formula, symmetry, theory, enthalpy of formation [eV atom⁻¹]
Cd2SeS, I-42d, HSE06+D3, -0.71